{"compound": "(100) monoclinic La₂Rh₂In₃ surface", "space_group": "C2/m", "system": "14.1 Å film", "method": "DFT-PBEsol", "N(E) within ~0.2 eV of EF [states/eV per atom]": 0.794}